Compound; Symmetry; Theory; Remark; Formation energy referenced to the Fm-3m phases of HfN and NbN [meV atom⁻¹]
HfN₂Nb; P4/mmm; PBE; doubtful: it includes the strain energy of another functional's geometry; 7.192